PBEsol + Landauer transport predicts that B solute at the Σ9 (221)[1-10] STGB in bcc W (substitutional (W replaced), solute loading 1.11 atoms per nm²) (remark: the same calculation in r2SCAN missed its lab check on pure metals' clean boundaries; may not be converged) has a RA_doped − RA_clean of 0.12 fΩ m², a specific resistance of 1.80 fΩ m², an average reflection probability R of 62.3 % and a Landauer conductance per unit area of 0.3460 ×10¹⁵ S/m².
PBEsol + Landauer transport predicts that Mg at the (114)[1-10] Σ9 STGB of fcc Cu (substitutional (Cu replaced), solute loading 3.69 atoms per nm²) (remark: the same calculation in r2SCAN missed its lab check on pure metals' clean boundaries; a lower structure may exist; may not be converged) has a RA_doped − RA_clean of 0.014 fΩ m², a specific resistance of 0.132 fΩ m², an average reflection probability R of 13.0 % and a Landauer conductance per unit area of 0.9874 ×10¹⁵ S/m².